According to r2SCAN meta-GGA, Nb2HfZrN4 in P3m1 has a formation enthalpy of -1.56 eV atom⁻¹.
According to r2SCAN meta-GGA, AlNi4La in Cmmm has a formation enthalpy of -0.42 eV atom⁻¹. In experiments on AlNi4La (P6/mmm), the formation enthalpy is -0.424 eV/atom (aluminum solution calorimetry).
According to r2SCAN meta-GGA, Zn6Pt3CuMg2 in Imm2 has a formation enthalpy of -0.44 eV atom⁻¹.
According to PET-OMat-S (machine-learned potential), Cu2WTa in Pm has a formation enthalpy of 0.17 eV atom⁻¹.
According to DFT (PBEsol), OsBeSi in I4mm has a formation enthalpy of -0.53 eV atom⁻¹.
At the DFT (PBEsol) level, YAcRb2TeS3 in Pm shows a formation enthalpy of -1.75 eV atom⁻¹.
At the DFT (PBEsol) level, MgHg2Be2ZnS6 in Cm shows a formation enthalpy of -0.77 eV atom⁻¹.
According to DFT-LDA, PtTaSi in Pnma has a formation enthalpy of -0.75 eV atom⁻¹.